First-principles data

- NaV₃O₈ [P2₁/m]: r²SCAN+rVV10 maximum directional lattice thermal conductivity at 300 K from the Boltzmann transport equation with r2SCAN 6.24 W m⁻¹ K⁻¹